DFT results

We ran r²SCAN+D4 on Bi2Ge2Te5 (P3m1) and found that its mean atomic volume is 31.5 Å³ per atom. We ran r2SCAN on Sn4OsNa (I4/mcm) and found that its mean atomic volume is 22.7 Å³ per atom. When GeI (P-3m1) is calculated with r²SCAN+rVV10, the mean atomic volume is 33.6 Å³ per atom. When FeNiNaO4 (Pm) is calculated with r2SCAN, the mean atomic volume is 11.2 Å³ per atom.